Computed values

We ran vdW-DF-cx on rhombohedral As$_4$Se$_3$ (R$\bar{3}$m) (at 3 gigapascals) and found that its average volume per atom is 22.0 Å³/atom.